DFT results

When diamond (carbon) is calculated with HSE06, the computed band gap is 5.49 eV. Experimentally, C (Fd-3m) has a band gap of 5.47 eV (diamond II).
When Ge$_5$Si$_3$ (P3m1, trigonal) (-1.2% [0001] uniaxial strain) is calculated with GW (G0W0@PBE) (remark: doubtful: the step to a band edge, which was taken from another method's bands, may not hold here), the computed band gap is 0.75 eV.
We ran PBE on PdSeS (Pca2$_1$, orthorhombic) (ε$_{biax}$ = +1.5% in the (001) plane, all other strains zero) and found that its computed band gap is 0.00 eV. In the lab, unstrained PdSeS (PdS2 type) shows a band gap of 0.65 eV.
When SiGe$_3$ (P$\bar{6}$m2, hexagonal) (+1% [1$\bar{1}$00] uniaxial strain) is calculated with PBEsol (remark: doubtful: the gap is so narrow that the bands may be crossed or inverted), the computed band gap is 0.05 eV.
We ran LDA on Sn$_2$Zn$_2$S$_3$Se (P3m1, trigonal) and found that its computed band gap is 0.38 eV.
We ran PBE0@PBE on LaYAl2O6 (P4/mmm) (at 1.5 GPa) and found that its computed band gap is 5.61 eV.
We ran HSE06@PBE on HfZrGe$_2$O$_8$ (P422, tetragonal) (-1.2% (001) biaxial strain) and found that its computed band gap is 5.81 eV.
We ran HSE06 on La$_5$AlO$_9$ (R3, rhombohedral) and found that its computed band gap is 5.51 eV.